First-principles data

crystal  symmetry  case  method  result
TaTe3  #63  -  r²SCAN+rVV10  plasma frequency ω_p along a 4.49 eV; b-axis plasma energy ħω_p 1.42 eV; plasma frequency for light polarized along c 2.88 eV; largest principal value of the plasma frequency tensor 4.49 eV
ZrHf2C2(01-18) surface  #166  -  r2SCAN  surface energy 1.94 J/m2
InAuSe2  #121  gap: G0W0, wavelength: 248, thickness: 500  r2SCAN  calculated Kane energy parameter of the lowest vertical band-to-band transition 2.47 eV
CsTe2O6  #166  -  r2SCAN  ΔE_f -1.32 eV atom⁻¹
CdHgMg2Se4  #121  -  r²SCAN+rVV10  κ_lat along the a axis at 300 K from the phonon Boltzmann equation in r2SCAN 2.22 W/m-K; b-axis κ_l at T = 300 K obtained by solving the BTE with the r²SCAN functional 2.22 W/m-K; c-axis phonon thermal conductivity κ_ph at T = 300 K (Boltzmann transport equation, r²SCAN meta-GGA) 1.24 W/m-K; phonon mean free path at 50% cumulative lattice thermal conductivity at 300 K (BTE, r2SCAN) 15.3 nm; directionally averaged lattice thermal conductivity κ_l at 300 K for a monoisotopic composition (Peierls–Boltzmann equation, r2SCAN) 1.92 W/m-K; four-phonon contribution to the total scattering rate of heat-carrying phonons at 300 K (BTE, r2SCAN) 27.8 %
Si2Se  #63  temperature: 300  HSE06+D3  lattice thermal conductivity (LTC) along the highest-LTC direction, HSE06-BTE, 300 K 26.84 W/m-K; κ_L,avg (300 K, isotopically pure, BTE, HSE06) 20.11 W/m-K; τ_4ph⁻¹/τ_tot⁻¹ for heat-carrying phonons at T = 300 K (HSE06, Boltzmann equation) 14.6 %; phonon mean free path at which the normalized cumulative κ_L reaches 0.5 (BTE with HSE06, T = 300 K) 43.0 nm; κ_ph(300 K) along a from HSE06 Boltzmann transport calculations 26.84 W/m-K; κ_lat along the b axis at 300 K from the phonon Boltzmann equation in HSE06 2.34 W/m-K
NbBO4  I41/amd  -  G0W0 with spin-orbit coupling  calculated band gap 4.35 eV
Mg2GeSiN4  #7  -  r2SCAN  DOS effective mass of electrons m_de 0.31 m_e; valence-band DOS effective mass 2.30 m_e; minimum energy separation to the next conduction band for states near the CBM 1.82 eV; lightest principal electron mass 0.31 m_e; electron effective mass in the heaviest direction 0.33 m_e; absolute CBM offset between spin channels 0.00 eV
SrMnSe2O6  #14  -  r²SCAN+U  maximum magnetic moment on an individual atom 4.18 μB; net magnetization 0.00 T; FM stabilisation energy against the most favourable competing order -5 meV per magnetic atom
NiNb2As(012) surface  #11  spin polarization neglected  r2SCAN  electron work function 4.26 eV
Zn2HgSe3(010) surface  #9  -  r²SCAN+rVV10  surface energy 0.43 J/m2
Y2SO6  #19  -  r2SCAN  density 4.91 g/cm³; energy relative to competing phases 342 meV atom⁻¹; cohesive energy 5.75 eV atom⁻¹
W3Nb5(01-18) surface  #166  -  r2SCAN  electron work function 4.62 eV
Sr2CN2Cl2  #12  -  r2SCAN  ΔE_f -1.82 eV atom⁻¹
Ga5CuTi4  #83  -  r2SCAN  phonon contribution to the resistivity at T = 300 K along the best-conducting axis 42.46 micro-ohm cm
InCd2CuS4  #121  -  r2SCAN  r2SCAN high-frequency relative permittivity 7.13